First-principles data

According to r2SCAN meta-GGA, Nb2CoGa3 (space group P6_3/mmc) has an E_form of -0.39 eV/atom. According to HSE06 hybrid DFT, KCu2VS4 (space group Ama2) has an E_form of -0.93 eV/atom. According to r2SCAN+U+rVV10, Ti4VO8 (space group P1) has an elastic shear modulus of 77 GPa and an E-modulus of 189 GPa. According to HSE06 hybrid DFT, Ag2ZnGeTe2Se2 (space group C2) has a computed Eg of 0.60 eV. According to HSE06, on the structure from r2SCAN, of the electrons alone, at long wavelengths, LiGdO2 (space group Pnma) has a RI of 1.875 and a Δn of 0.112. According to RPA on RPBE's orbitals, for r2SCAN's lowest face, CaAg2Al3 (space group P6/mmm) has a RPA surface energy of 1.11 J/m². Measurements on CdFe2O4 (Fd-3m) find a density of 5.76 g/cm³ (spinel, X-ray density). At the r2SCAN+U level, spinel cadmium ferrite (space group Fd-3m) shows a D_calc of 5.75 g/cc and a decomposition energy (negative if stable) of 15 meV atom⁻¹. At the r2SCAN meta-GGA level, PbZr2TiO8 (space group P2) shows a bulk modulus B0 of 155 GPa. At the r2SCAN+rVV10 level, the (10-10) face of La3AgSiS7 (space group P6_3) shows an ionisation energy of 5.63 eV. According to r2SCAN meta-GGA, Ca3Ti2O7 (space group Cmc21) has a net spin moment of 0.00 Bohr magnetons per atom. At the HSE06 hybrid DFT level, MgSiTeO6 (space group P-31c) shows a mean atomic volume of 10.2 A^3/atom. At the DFT (PBEsol) level, Ba8CaZn7As8F8 (space group I-4m2) shows a D_calc of 5.71 g/cc and a decomposition energy (negative if stable) of 22 meV atom⁻¹. At the r2SCAN+rVV10 level, the (100) face of PbLa2Se4 (space group I-42d) (remark: may be polar) shows a surface formation energy of 0.80 J/m². According to r2SCAN meta-GGA, LaAuTe2 (space group Pbcm) has an E_form of -1.22 eV/atom. At the r2SCAN meta-GGA level, La3ScAl8 (space group R3m) shows a mean atomic volume of 21.4 A^3/atom. At the r2SCAN meta-GGA level, Fe2Co2Al7 (space group C2/m) shows a mean formation energy of a set of vacancies of 1.04 eV.